Si hopping along Si⁰-Si²⁺-O at a Si(111)/SiO2 interface, model A (entry 17: Si-Si 2.35 Å, Si-O-Si 135°) / PET-MAD (a learned potential) / formation energy relative to the atom in crystalline Si: 3.50 eV / migration barrier: 0.0886 eV